With RPBE//r2SCAN+rVV10, we obtain for the reaction F* + SiF3* → SiF4 (ligand's removal by a reducing agent's fragment; following SiF4 → SiF3* + F*; the grafted Si is bonded to three Ru of the surface) on adsorbate-free Ru(0001) (1.01 nm² surface cell) (remark: not checked against measurements) an overall reaction energy, products separated of -0.75 eV, a reaction energy to the adsorbed products, before desorption of 0.28 eV and an energy required to desorb the gaseous product of -1.03 eV.